DFT results

orthorhombic NbTaW₂ in Pmmm
functional: r2SCAN
DOS within ~0.2 eV of EF: 0.687 states/eV per atom
mean Fermi speed: 6.517 10⁵ m/s

orthorhombic MoO₆Zr in Pmm2, (100) in-plane biaxial strain of -3%
functional: r2SCAN
DOS within ~0.2 eV of EF: 0.911 states/eV per atom

monoclinic GePdPtSi in Pm
functional: LDA
DOS within ~0.2 eV of EF: 0.294 states/eV per atom

trigonal AlAsGaN in P3m1, biaxially strained by +1.6% in the (0001) plane, cell otherwise fixed
functional: PBEsol
DOS within ~0.2 eV of EF: 0.101 states/eV per atom
strain energy: 5.915 meV atom⁻¹
direction-averaged in-plane stress σip (positive for tension): 3.604 GPa